* OsAl (Pm3̄m, no. 221), migration of the N interstitial, at the highest saddle for diffusion in three dimensions, N next to 3 Al and 2 Os: DFT (r2SCAN) lower local-mode energy ħω_⊥ of nitrogen transverse to the path (frozen host) 83 meV, higher N vibrational frequency ħω normal to the jump path in a rigid host lattice 86 meV
* Ni₃Si (Pm3̄m, no. 221), interstitial N atom, most stable site, N next to 6 Ni: DFT (r2SCAN) smallest ħω of the three localized N modes in a rigid host lattice 88 meV, intermediate ħω of the three localized N modes in a rigid host lattice 88 meV, vibrational quantum hν of N in a rigid host (stiffest of three modes) 88 meV
* Ni (Fm3̄m, no. 225), one nitrogen atom captured by a single vacancy, ferromagnetic, N next to 5 Ni: RPBE smallest ħω of the three localized N modes in a rigid host lattice 53 meV, intermediate ħω of the three localized N modes in a rigid host lattice 75 meV, vibrational quantum hν of N in a rigid host (stiffest of three modes) 75 meV